Relaxed structures from a DFT study of a vacancy of Ge next to interstitial Li in Ge (Fd-3m)

They can include metastable forms and reference structures, such as a clean host or a free molecule. Learned potentials proposed many of the starting structures, and made any amorphous part.

A periodic cell (Ge215Li, net moment 1 μB), relaxed in HSE06:
216
Lattice="-16.9712 0.0001 0 -0.0001 16.9732 0 0 0 -16.9735" pbc="T T T"
Ge -16.264 0.707 -16.266
Ge -10.606 0.708 -16.264
Ge -4.947 0.708 -16.262
Ge -13.436 3.538 -16.263
Ge -7.775 3.54 -16.261
Ge -2.117 3.534 -16.267
Ge -16.267 6.368 -16.262
Ge -10.606 6.367 -16.262
Ge -4.944 6.371 -16.26
Ge -13.426 9.193 -16.275
Ge -7.78 9.199 -16.267
Ge -2.12 9.195 -16.255
Ge -16.264 12.023 -16.265
Ge -10.607 12.023 -16.266
Ge -4.947 12.02 -16.262
Ge -13.437 14.85 -16.265
Ge -7.776 14.851 -16.263
Ge -2.123 14.861 -16.276
Ge -12.022 2.123 -14.85
Ge -3.534 4.949 -14.852
Ge -6.366 7.781 -14.852
Ge -14.836 10.608 -14.866
Ge -12.02 13.437 -14.851
Ge -0.707 13.451 -14.866
Ge -14.85 16.267 -14.851
Ge -9.191 16.266 -14.85
Ge -6.363 2.122 -14.849
Ge -0.707 2.121 -14.849
Ge -14.853 4.953 -14.848
Ge -9.192 4.952 -14.849
Ge -12.024 7.78 -14.848
Ge -0.703 7.784 -14.838
Ge -9.193 10.608 -14.849
Ge -3.531 10.613 -14.838
Ge -6.362 13.434 -14.848
Ge -3.535 16.263 -14.849
Ge -13.436 0.708 -13.436
Ge -7.776 0.708 -13.434
Ge -2.121 0.706 -13.435
Ge -16.266 3.539 -13.434
Ge -10.606 3.539 -13.434
Ge -4.944 3.542 -13.43
Ge -13.442 6.37 -13.432
Ge -7.773 6.371 -13.43
Ge -2.133 6.382 -13.42
Ge -16.263 9.226 -13.437
Ge -10.608 9.194 -13.435
Ge -4.933 9.183 -13.42
Ge -13.437 12.022 -13.437
Ge -7.776 12.02 -13.434
Ge -2.089 12.025 -13.438
Ge -16.265 14.85 -13.437
Ge -4.945 14.845 -13.432
Ge -10.606 14.851 -13.436
Ge -14.851 2.121 -12.022
Ge -9.194 2.121 -12.023
Ge -3.532 2.122 -12.018
Ge -6.369 4.946 -12.019
Ge -12.024 4.953 -12.021
Ge -0.703 4.962 -12.018
Ge -14.869 7.782 -12.022
Ge -9.192 7.783 -12.018
Ge -3.514 7.8 -11.991
Ge -12.026 10.606 -12.02
Ge -6.353 10.612 -12.018
Ge -0.74 10.576 -12.018
Ge -14.845 13.442 -12.023
Ge -9.193 13.436 -12.021
Ge -3.534 13.418 -12.022
Ge -12.018 16.269 -12.025
Ge -6.362 16.263 -12.021
Ge -0.71 16.262 -12.02
Ge -16.266 0.706 -10.608
Ge -10.606 0.708 -10.608
Ge -4.948 0.706 -10.607
Ge -13.429 3.529 -10.61
Ge -7.781 3.533 -10.602
Ge -2.121 3.547 -10.606
Ge -16.27 6.372 -10.58
Ge -10.608 6.366 -10.607
Ge -4.938 6.377 -10.618
Ge -13.447 9.193 -10.609
Ge -7.768 9.194 -10.606
Li -2.092 9.223 -10.599
Ge -16.278 12.009 -10.643
Ge -10.608 12.02 -10.608
Ge -4.943 12.017 -10.58
Ge -2.122 14.84 -10.609
Ge -13.431 14.856 -10.608
Ge -7.786 14.858 -10.61
Ge -12.019 2.116 -9.191
Ge -6.363 2.12 -9.192
Ge -0.71 2.122 -9.195
Ge -14.841 4.94 -9.194
Ge -9.194 4.951 -9.192
Ge -3.534 4.96 -9.186
Ge -12.026 7.782 -9.196
Ge -6.354 7.781 -9.187
Ge -0.752 7.786 -9.225
Ge -14.875 10.602 -9.2
Ge -9.192 10.606 -9.195
Ge -3.529 10.564 -9.225
Ge -12.027 13.432 -9.195
Ge -6.375 13.446 -9.194
Ge -0.713 13.412 -9.2
Ge -14.855 16.261 -9.195
Ge -9.198 16.268 -9.191
Ge -3.533 16.262 -9.196
Ge -13.439 0.704 -7.781
Ge -7.779 0.706 -7.779
Ge -2.122 0.706 -7.781
Ge -16.266 3.538 -7.78
Ge -10.608 3.536 -7.779
Ge -4.948 3.537 -7.78
Ge -13.439 6.367 -7.781
Ge -7.777 6.367 -7.78
Ge -2.095 6.365 -7.777
Ge -16.284 9.163 -7.798
Ge -10.608 9.193 -7.781
Ge -4.95 9.221 -7.778
Ge -13.446 12.015 -7.787
Ge -7.776 12.021 -7.78
Ge -2.152 12.004 -7.798
Ge -16.272 14.841 -7.787
Ge -10.61 14.848 -7.781
Ge -4.948 14.848 -7.781
Ge -14.851 2.119 -6.365
Ge -9.193 2.122 -6.364
Ge -3.536 2.121 -6.365
Ge -12.022 4.95 -6.364
Ge -0.708 4.935 -6.35
Ge -6.363 4.952 -6.366
Ge -14.848 7.779 -6.362
Ge -9.194 7.779 -6.365
Ge -3.538 7.777 -6.379
Ge -12.027 10.606 -6.369
Ge -6.379 10.607 -6.35
Ge -0.713 10.602 -6.386
Ge -14.856 13.431 -6.37
Ge -9.196 13.436 -6.365
Ge -3.536 13.439 -6.362
Ge -12.024 16.263 -6.365
Ge -6.365 16.266 -6.364
Ge -0.709 16.261 -6.369
Ge -16.266 0.705 -4.953
Ge -10.608 0.707 -4.952
Ge -4.949 0.707 -4.95
Ge -13.438 3.537 -4.952
Ge -7.777 3.538 -4.95
Ge -16.266 6.366 -4.953
Ge -10.608 6.365 -4.95
Ge -4.947 6.368 -4.954
Ge -2.123 9.192 -4.961
Ge -16.271 12.016 -4.959
Ge -10.61 12.021 -4.953
Ge -4.949 12.021 -4.953
Ge -13.439 14.848 -4.954
Ge -7.777 14.849 -4.952
Ge -2.124 3.527 -4.941
Ge -13.433 9.195 -4.947
Ge -7.788 9.191 -4.941
Ge -2.121 14.854 -4.947
Ge -12.022 2.121 -3.536
Ge -6.364 2.123 -3.535
Ge -0.706 2.116 -3.532
Ge -14.85 4.95 -3.534
Ge -9.192 4.95 -3.535
Ge -3.536 4.951 -3.536
Ge -12.02 7.776 -3.533
Ge -6.363 7.779 -3.536
Ge -0.71 7.781 -3.538
Ge -14.854 10.606 -3.539
Ge -9.199 10.61 -3.532
Ge -3.534 10.605 -3.538
Ge -12.024 13.436 -3.538
Ge -6.365 13.437 -3.534
Ge -0.709 13.433 -3.539
Ge -14.851 16.263 -3.538
Ge -9.193 16.265 -3.536
Ge -3.539 16.268 -3.533
Ge -13.437 0.707 -2.122
Ge -7.776 0.708 -2.12
Ge -2.121 0.708 -2.121
Ge -16.265 3.536 -2.121
Ge -10.607 3.538 -2.12
Ge -4.948 3.538 -2.119
Ge -13.437 6.366 -2.12
Ge -7.776 6.367 -2.119
Ge -2.121 6.366 -2.121
Ge -16.266 9.193 -2.121
Ge -10.606 9.195 -2.121
Ge -4.949 9.194 -2.121
Ge -13.437 12.022 -2.124
Ge -7.779 12.022 -2.121
Ge -2.122 12.021 -2.121
Ge -16.265 14.85 -2.124
Ge -10.607 14.85 -2.122
Ge -4.949 14.851 -2.12
Ge -14.85 2.123 -0.705
Ge -9.192 2.122 -0.705
Ge -3.538 2.12 -0.706
Ge -12.022 4.951 -0.704
Ge -6.363 4.951 -0.705
Ge -0.707 4.952 -0.706
Ge -14.851 7.78 -0.706
Ge -9.194 7.777 -0.706
Ge -3.532 7.783 -0.705
Ge -12.018 10.61 -0.712
Ge -6.363 10.608 -0.706
Ge -0.709 10.607 -0.705
Ge -14.85 13.437 -0.71
Ge -9.192 13.437 -0.705
Ge -3.535 13.436 -0.706
Ge -12.022 16.265 -0.706
Ge -6.364 16.265 -0.704
Ge -0.706 16.27 -0.713

A periodic cell (Ge215Li, net moment 1 μB), relaxed in HSE06:
216
Lattice="-16.9712 0.0001 0 -0.0001 16.9732 0 0 0 -16.9735" pbc="T T T"
Ge -16.265 0.71 -16.263
Ge -10.607 0.708 -16.265
Ge -4.949 0.708 -16.266
Ge -13.439 3.539 -16.263
Ge -7.777 3.538 -16.264
Ge -2.12 3.533 -16.27
Ge -16.271 6.372 -16.258
Ge -10.609 6.366 -16.264
Ge -4.949 6.367 -16.264
Ge -13.433 9.193 -16.269
Ge -7.788 9.196 -16.275
Ge -2.123 9.195 -16.255
Ge -16.266 12.021 -16.264
Ge -10.607 12.022 -16.266
Ge -4.947 12.019 -16.263
Ge -7.777 14.85 -16.266
Ge -13.438 14.85 -16.264
Ge -2.124 14.86 -16.275
Ge -12.024 2.124 -14.851
Ge -6.365 2.122 -14.852
Ge -3.536 4.948 -14.856
Ge -9.196 4.952 -14.851
Ge -6.379 7.78 -14.866
Ge -14.849 10.608 -14.854
Ge -9.193 10.608 -14.851
Ge -12.021 13.437 -14.852
Ge -6.362 13.435 -14.85
Ge -0.708 13.452 -14.866
Ge -14.851 16.269 -14.851
Ge -9.192 16.265 -14.852
Ge -3.536 16.267 -14.852
Ge -0.709 2.127 -14.847
Ge -14.856 4.957 -14.846
Ge -12.026 7.781 -14.847
Ge -0.713 7.785 -14.831
Ge -3.538 10.61 -14.838
Ge -13.438 0.71 -13.435
Ge -7.779 0.708 -13.437
Ge -2.122 0.708 -13.436
Ge -16.272 3.547 -13.43
Ge -10.61 3.539 -13.435
Ge -4.948 3.539 -13.435
Ge -13.446 6.373 -13.43
Ge -7.776 6.366 -13.436
Ge -2.152 6.382 -13.42
Ge -16.284 9.224 -13.418
Ge -10.608 9.194 -13.436
Ge -4.949 9.166 -13.439
Ge -13.439 12.021 -13.435
Ge -7.776 12.02 -13.436
Ge -2.095 12.022 -13.439
Ge -16.266 14.849 -13.436
Ge -10.608 14.851 -13.437
Ge -4.948 14.85 -13.436
Ge -14.854 2.127 -12.021
Ge -9.198 2.12 -12.025
Ge -3.533 2.126 -12.02
Ge -6.374 4.942 -12.022
Ge -12.026 4.955 -12.021
Ge -0.713 4.975 -12.016
Ge -14.874 7.785 -12.016
Ge -9.191 7.782 -12.021
Ge -3.527 7.823 -11.994
Ge -12.025 10.606 -12.02
Ge -6.353 10.606 -12.029
Ge -0.752 10.601 -11.992
Ge -14.841 13.447 -12.022
Ge -9.193 13.436 -12.024
Ge -3.534 13.427 -12.03
Ge -12.019 16.271 -12.025
Ge -6.363 16.267 -12.024
Ge -0.709 16.265 -12.021
Ge -16.266 0.708 -10.608
Ge -10.606 0.706 -10.609
Ge -4.948 0.708 -10.609
Ge -13.431 3.532 -10.608
Ge -7.785 3.53 -10.607
Ge -2.122 3.547 -10.607
Ge -16.278 6.379 -10.573
Ge -10.608 6.367 -10.608
Ge -4.942 6.371 -10.637
Ge -13.447 9.194 -10.607
Ge -7.768 9.193 -10.61
Li -2.094 9.163 -10.617
Ge -16.27 12.015 -10.636
Ge -10.607 12.021 -10.609
Ge -4.937 12.01 -10.598
Ge -2.121 14.841 -10.61
Ge -13.429 14.858 -10.606
Ge -7.781 14.854 -10.614
Ge -12.018 2.119 -9.192
Ge -6.361 2.124 -9.195
Ge -0.709 2.126 -9.196
Ge -14.845 4.946 -9.194
Ge -9.192 4.952 -9.195
Ge -3.533 4.97 -9.195
Ge -12.025 7.782 -9.196
Ge -6.351 7.776 -9.199
Ge -0.739 7.812 -9.198
Ge -14.869 10.606 -9.194
Ge -9.191 10.604 -9.199
Ge -3.512 10.589 -9.223
Ge -12.024 13.435 -9.195
Ge -6.368 13.441 -9.197
Ge -0.703 13.426 -9.197
Ge -14.851 16.266 -9.195
Ge -9.193 16.267 -9.193
Ge -3.531 16.265 -9.198
Ge -13.435 0.707 -7.78
Ge -7.775 0.706 -7.782
Ge -2.121 0.708 -7.781
Ge -16.264 3.538 -7.779
Ge -10.606 3.536 -7.78
Ge -4.944 3.543 -7.785
Ge -13.437 6.365 -7.779
Ge -7.775 6.367 -7.783
Ge -2.089 6.363 -7.779
Ge -16.262 9.161 -7.778
Ge -10.607 9.193 -7.781
Ge -4.932 9.205 -7.796
Ge -13.442 12.018 -7.785
Ge -7.772 12.017 -7.786
Ge -2.132 12.007 -7.794
Ge -16.266 14.849 -7.782
Ge -10.606 14.848 -7.782
Ge -4.944 14.846 -7.786
Ge -14.849 2.121 -6.365
Ge -9.191 2.122 -6.366
Ge -3.535 2.125 -6.368
Ge -12.02 4.95 -6.365
Ge -6.361 4.954 -6.368
Ge -9.193 7.779 -6.367
Ge -3.53 7.775 -6.378
Ge -12.024 10.608 -6.368
Ge -6.365 10.606 -6.364
Ge -0.702 10.604 -6.378
Ge -14.852 13.434 -6.368
Ge -9.192 13.436 -6.367
Ge -3.534 13.44 -6.363
Ge -12.021 16.264 -6.366
Ge -6.363 16.265 -6.367
Ge -0.707 16.266 -6.367
Ge -0.707 4.936 -6.35
Ge -14.835 7.78 -6.35
Ge -16.263 0.707 -4.95
Ge -10.606 0.706 -4.953
Ge -4.947 0.707 -4.954
Ge -13.437 3.537 -4.951
Ge -7.776 3.537 -4.953
Ge -16.263 6.364 -4.951
Ge -10.607 6.365 -4.951
Ge -4.946 6.367 -4.954
Ge -2.119 9.192 -4.961
Ge -16.266 12.019 -4.954
Ge -10.606 12.02 -4.954
Ge -4.944 12.017 -4.956
Ge -13.436 14.849 -4.953
Ge -7.774 14.848 -4.955
Ge -2.122 3.526 -4.941
Ge -13.426 9.195 -4.941
Ge -7.78 9.189 -4.95
Ge -2.116 14.853 -4.949
Ge -12.021 2.122 -3.536
Ge -6.363 2.122 -3.539
Ge -0.705 2.117 -3.53
Ge -14.85 4.951 -3.533
Ge -9.192 4.951 -3.538
Ge -3.535 4.952 -3.537
Ge -12.017 7.778 -3.531
Ge -6.362 7.779 -3.537
Ge -0.708 7.781 -3.538
Ge -14.851 10.608 -3.537
Ge -9.194 10.61 -3.536
Ge -3.531 10.604 -3.538
Ge -12.021 13.437 -3.538
Ge -6.363 13.436 -3.538
Ge -0.707 13.435 -3.537
Ge -14.85 16.265 -3.537
Ge -9.192 16.265 -3.537
Ge -3.538 16.267 -3.536
Ge -13.436 0.707 -2.121
Ge -7.776 0.707 -2.123
Ge -2.12 0.706 -2.122
Ge -16.265 3.538 -2.119
Ge -10.607 3.537 -2.121
Ge -4.949 3.537 -2.122
Ge -13.437 6.366 -2.119
Ge -7.778 6.365 -2.121
Ge -2.121 6.367 -2.121
Ge -16.266 9.194 -2.121
Ge -10.606 9.193 -2.122
Ge -4.948 9.193 -2.121
Ge -13.436 12.022 -2.122
Ge -7.776 12.02 -2.124
Ge -2.121 12.021 -2.121
Ge -10.606 14.849 -2.122
Ge -4.948 14.849 -2.124
Ge -16.264 14.852 -2.121
Ge -14.851 2.124 -0.705
Ge -9.193 2.122 -0.707
Ge -3.538 2.119 -0.71
Ge -12.023 4.952 -0.705
Ge -6.365 4.951 -0.709
Ge -0.709 4.954 -0.704
Ge -14.853 7.781 -0.704
Ge -9.198 7.778 -0.711
Ge -3.533 7.782 -0.704
Ge -12.019 10.611 -0.71
Ge -6.363 10.608 -0.707
Ge -0.71 10.606 -0.704
Ge -14.85 13.438 -0.708
Ge -9.192 13.437 -0.707
Ge -3.536 13.436 -0.707
Ge -12.022 16.266 -0.707
Ge -6.364 16.265 -0.708
Ge -0.705 16.271 -0.711

A periodic cell (Ge215Li, charge -1, net moment 2 μB), relaxed in HSE06:
216
Lattice="-16.9712 0.0001 0 -0.0001 16.9732 0 0 0 -16.9735" pbc="T T T"
Ge -16.248 0.724 -16.27
Ge -10.605 0.707 -16.267
Ge -4.971 0.696 -16.289
Ge -13.428 3.544 -16.265
Ge -7.779 3.538 -16.268
Ge -2.125 3.537 -16.271
Ge -16.264 6.367 -16.267
Ge -10.606 6.366 -16.267
Ge -4.946 6.371 -16.271
Ge -13.434 9.194 -16.268
Ge -7.777 9.196 -16.273
Ge -2.115 9.213 -16.272
Ge -16.275 12.001 -16.289
Ge -10.601 12.026 -16.271
Ge -4.896 12.076 -16.331
Ge -13.435 14.848 -16.271
Ge -7.759 14.858 -16.272
Ge -2.012 14.961 -16.159
Ge -12.021 2.121 -14.853
Ge -6.362 2.119 -14.857
Ge -0.711 2.121 -14.856
Ge -14.851 4.951 -14.853
Ge -9.191 4.953 -14.853
Ge -3.537 4.953 -14.854
Ge -12.019 7.781 -14.853
Ge -6.362 7.785 -14.855
Ge -0.713 7.784 -14.859
Ge -14.853 10.61 -14.857
Ge -9.188 10.611 -14.855
Ge -3.572 10.618 -14.88
Ge -12.019 13.436 -14.854
Ge -6.354 13.401 -14.88
Ge -14.851 16.263 -14.856
Ge -9.188 16.26 -14.859
Ge -0.685 13.418 -14.837
Ge -3.555 16.288 -14.836
Ge -2.139 12.008 -13.451
Ge -4.965 14.834 -13.451
Ge -13.437 0.706 -13.439
Ge -7.778 0.705 -13.442
Ge -2.125 0.724 -13.423
Ge -16.265 3.535 -13.439
Ge -10.606 3.536 -13.439
Ge -4.952 3.537 -13.44
Ge -13.436 6.366 -13.439
Ge -7.777 6.368 -13.439
Ge -2.121 6.367 -13.439
Ge -16.267 9.194 -13.442
Ge -10.605 9.195 -13.439
Ge -4.943 9.189 -13.436
Ge -13.435 12.021 -13.44
Ge -7.783 12.03 -13.436
Ge -16.248 14.848 -13.424
Ge -10.605 14.852 -13.439
Ge -14.852 2.12 -12.024
Ge -9.19 2.121 -12.025
Ge -3.54 2.135 -12.01
Ge -12.021 4.951 -12.024
Ge -6.364 4.953 -12.023
Ge -0.708 4.951 -12.024
Ge -14.851 7.782 -12.025
Ge -9.189 7.783 -12.024
Ge -3.535 7.776 -12.019
Ge -12.019 10.609 -12.024
Ge -6.361 10.611 -12.031
Ge -0.712 10.61 -12.029
Ge -14.837 13.433 -12.01
Ge -9.196 13.438 -12.019
Ge -3.536 13.437 -12.031
Ge -12.021 16.265 -12.024
Ge -6.362 16.261 -12.029
Ge -0.712 16.262 -12.027
Ge -16.267 0.705 -10.61
Ge -10.606 0.707 -10.61
Ge -4.951 0.704 -10.609
Ge -13.436 3.536 -10.61
Ge -7.778 3.536 -10.61
Ge -2.12 3.542 -10.601
Ge -16.264 6.366 -10.61
Ge -10.606 6.367 -10.61
Ge -4.951 6.365 -10.605
Ge -13.436 9.195 -10.61
Ge -7.774 9.198 -10.609
Ge -2.122 9.195 -10.608
Ge -16.267 12.021 -10.609
Ge -10.607 12.022 -10.605
Ge -4.949 12.024 -10.611
Ge -2.125 14.848 -10.609
Ge -13.43 14.853 -10.601
Ge -7.777 14.851 -10.608
Ge -12.021 2.121 -9.194
Ge -6.364 2.121 -9.194
Ge -0.709 2.117 -9.192
Ge -14.85 4.951 -9.194
Ge -9.191 4.952 -9.194
Ge -3.536 4.955 -9.191
Ge -12.02 7.782 -9.194
Ge -6.361 7.785 -9.192
Ge -0.707 7.78 -9.194
Ge -14.85 10.609 -9.194
Ge -9.187 10.612 -9.192
Ge -3.535 10.611 -9.192
Ge -12.017 13.437 -9.191
Ge -6.361 13.438 -9.192
Ge -0.71 13.436 -9.191
Ge -14.854 16.264 -9.192
Ge -9.192 16.267 -9.194
Ge -3.537 16.264 -9.191
Ge -13.438 0.707 -7.78
Ge -7.777 0.706 -7.779
Ge -2.123 0.703 -7.774
Ge -16.265 3.534 -7.78
Ge -10.606 3.536 -7.78
Ge -4.951 3.54 -7.782
Ge -13.435 6.366 -7.78
Ge -7.777 6.369 -7.779
Ge -2.121 6.366 -7.779
Ge -16.265 9.195 -7.779
Ge -10.604 9.196 -7.779
Ge -4.949 9.199 -7.773
Ge -13.432 12.022 -7.782
Ge -7.773 12.024 -7.773
Ge -2.125 12.026 -7.771
Ge -4.947 14.848 -7.771
Ge -16.268 14.851 -7.774
Ge -10.606 14.852 -7.779
Ge -14.853 2.119 -6.363
Ge -9.191 2.122 -6.364
Ge -3.538 2.126 -6.369
Ge -12.02 4.952 -6.364
Ge -6.362 4.954 -6.365
Ge -0.707 4.95 -6.366
Ge -14.85 7.782 -6.364
Ge -9.188 7.784 -6.363
Ge -3.532 7.781 -6.364
Ge -12.018 10.61 -6.365
Ge -0.707 10.609 -6.359
Ge -14.846 13.435 -6.369
Ge -9.191 13.441 -6.364
Ge -12.022 16.266 -6.366
Ge -6.364 16.266 -6.36
Ge -0.719 16.255 -6.352
Ge -6.353 10.62 -6.35
Ge -3.536 13.437 -6.346
Ge -10.607 0.706 -4.952
Ge -4.944 0.71 -4.953
Ge -13.437 3.535 -4.951
Ge -7.777 3.539 -4.951
Ge -2.123 3.536 -4.951
Ge -16.265 6.365 -4.952
Ge -10.604 6.368 -4.951
Ge -13.433 9.196 -4.951
Ge -16.262 12.029 -4.953
Ge -13.436 14.85 -4.951
Ge -16.269 0.702 -4.949
Ge -4.949 6.37 -4.949
Ge -7.774 9.199 -4.947
Ge -2.128 9.197 -4.946
Ge -10.603 12.023 -4.949
Ge -4.945 12.028 -4.917
Ge -7.775 14.845 -4.946
Ge -2.127 14.847 -4.918
Ge -12.021 2.121 -3.537
Ge -6.366 2.118 -3.538
Ge -0.714 2.116 -3.534
Ge -14.851 4.951 -3.537
Ge -9.191 4.953 -3.536
Ge -3.536 4.952 -3.535
Ge -12.019 7.782 -3.536
Ge -6.356 7.79 -3.53
Ge -0.706 7.783 -3.537
Ge -14.853 10.607 -3.538
Ge -9.183 10.617 -3.53
Ge -3.49 10.636 -3.507
Ge -12.02 13.438 -3.535
Ge -0.737 13.382 -3.515
Ge -6.337 13.483 -3.507
Ge -3.591 16.237 -3.516
Ge -14.856 16.259 -3.534
Ge -9.19 16.268 -3.538
Ge -13.436 0.704 -2.124
Ge -7.794 0.722 -2.118
Ge -2.144 0.693 -2.139
Ge -16.268 3.535 -2.124
Ge -10.612 3.542 -2.124
Ge -4.95 3.534 -2.123
Ge -13.429 6.361 -2.124
Ge -7.775 6.369 -2.123
Ge -2.124 6.371 -2.121
Ge -16.249 9.178 -2.118
Ge -10.603 9.198 -2.123
Ge -4.944 9.218 -2.125
Ge -13.438 12.023 -2.123
Ge -7.755 12.029 -2.125
Ge -16.279 14.829 -2.139
Ge -10.601 14.849 -2.121
Ge -2.192 12.085 -2.024
Ge -4.888 14.782 -2.025
Ge -0.717 10.607 -0.762
Ge -6.365 16.257 -0.762
Ge -14.836 2.135 -0.713
Ge -9.203 2.133 -0.709
Ge -3.537 2.115 -0.708
Ge -12.017 4.955 -0.709
Ge -6.362 4.953 -0.708
Ge -0.709 4.953 -0.709
Ge -14.839 7.769 -0.709
Ge -9.192 7.78 -0.708
Ge -3.535 7.795 -0.708
Ge -12.019 10.61 -0.708
Ge -6.345 10.628 -0.682
Ge -14.857 13.436 -0.708
Ge -9.177 13.438 -0.708
Ge -12.019 16.265 -0.709
Ge -0.687 16.287 -0.727
Li -3.432 13.542 -0.6
